DFT results

perovskite modification of BaZrO3, I4/mcm phase, no external stress by r2SCAN+rVV10 (remark: not checked against measurements; its symmetry isn't settled) → mean bond length of Ba 2.960 Å, shortest bond of Ba 2.899 Å, effective coordination number of Ba 11.9, largest displacement of Ba from its ideal site 0.00 Å, mean bond length of Zr 2.098 Å, shortest bond of Zr 2.098 Å
RP-phase Ba3Hf2O7, coherently strained (001) film, biaxial ε_∥ = 0%, I4/mmm symmetry by r2SCAN+rVV10 (remark: not checked against measurements) → mean bond length of Ba 2.885 Å, shortest bond of Ba 2.638 Å, effective coordination number of Ba 9.8, largest displacement of Ba from its ideal site 0.06 Å, mean bond length of Hf 2.084 Å, shortest bond of Hf 2.079 Å
perovskite cell of 4 SrTiO3 units with 3 of its strontium atoms replaced by barium, lowest arrangement found, (111) film at -2% biaxial strain, space group Pm by r2SCAN+rVV10 (remark: not checked against measurements; for one orientation of the dopants) → mean bond length of Ba 2.789 Å, shortest bond of Ba 2.745 Å, effective coordination number of Ba 11.9, largest displacement of Ba from its ideal site 0.07 Å, mean bond length of Sr 2.752 Å, shortest bond of Sr 2.704 Å
perovskite modification of BaSnO3, coherently strained (001) film, biaxial ε_∥ = +1%, P4/mmm symmetry by r2SCAN+rVV10 (remark: not checked against measurements) → mean bond length of Ba 2.927 Å, shortest bond of Ba 2.920 Å, effective coordination number of Ba 12.0, largest displacement of Ba from its ideal site 0.00 Å, mean bond length of Sn 2.069 Å, shortest bond of Sn 2.048 Å
perovskite SrTiO3 with 1 Ba for Sr in 4 formula units, (001) film clamped to the lattice of LaNiO3, space group Cmm2 by r2SCAN+rVV10 (remark: not checked against measurements; for one orientation of the dopants) → mean bond length of Ba 2.758 Å, shortest bond of Ba 2.669 Å, effective coordination number of Ba 11.4, largest displacement of Ba from its ideal site 0.11 Å, mean bond length of Sr 2.717 Å, shortest bond of Sr 2.557 Å
Ba-doped rock-salt MgO (2 Ba replacing Mg in 16 formula units), one quasi-random cell, stress-free, space group Fmm2 by r2SCAN+rVV10 (remark: not checked against measurements; the rock-salt cell is partly reconstructed) → mean bond length of Ba 2.591 Å, shortest bond of Ba 2.485 Å, effective coordination number of Ba 6.7, largest displacement of Ba from its ideal site 0.54 Å, mean bond length of Mg 2.086 Å, shortest bond of Mg 1.989 Å
perovskite BaTiO3 with 2 Ta for Ti and 1 Ba vacancy in 8 formula units, lowest arrangement found, stress-free, space group Cm by r2SCAN+rVV10 (remark: not checked against measurements) → mean bond length of Ba 2.823 Å, shortest bond of Ba 2.720 Å, effective coordination number of Ba 11.9, largest displacement of Ba from its ideal site 0.12 Å, mean bond length of Ta 1.995 Å, shortest bond of Ta 1.934 Å
perovskite modification of BaTiO3, (001) film at +1% biaxial strain, space group Amm2 by r2SCAN+rVV10 (remark: not checked against measurements) → mean bond length of Ba 2.834 Å, shortest bond of Ba 2.762 Å, effective coordination number of Ba 11.9, largest displacement of Ba from its ideal site 0.11 Å, mean bond length of Ti 1.949 Å, shortest bond of Ti 1.857 Å
perovskite modification of BaTiO3, epitaxial (001) film fully strained on SrMoO3, monoclinic Cm phase by r2SCAN+rVV10 (remark: not checked against measurements) → mean bond length of Ba 2.824 Å, shortest bond of Ba 2.771 Å, effective coordination number of Ba 11.9, largest displacement of Ba from its ideal site 0.10 Å, mean bond length of Ti 1.952 Å, shortest bond of Ti 1.841 Å
perovskite cell of 4 SrTiO3 units with 1 of its strontium atoms replaced by barium, Pm phase under (111) epitaxial strain of +2% by r2SCAN+rVV10 (remark: not checked against measurements; for one orientation of the dopants) → mean bond length of Ba 2.823 Å, shortest bond of Ba 2.728 Å, effective coordination number of Ba 11.9, largest displacement of Ba from its ideal site 0.10 Å, mean bond length of Sr 2.783 Å, shortest bond of Sr 2.666 Å
perovskite cell of 8 BaTiO3 units with 6 of its titanium atoms replaced by hafnium, one special quasirandom structure, stress-free, space group P4mm by r2SCAN+rVV10 (remark: not checked against measurements) → mean bond length of Ba 2.918 Å, shortest bond of Ba 2.868 Å, effective coordination number of Ba 11.9, largest displacement of Ba from its ideal site 0.06 Å, mean bond length of Hf 2.077 Å, shortest bond of Hf 2.049 Å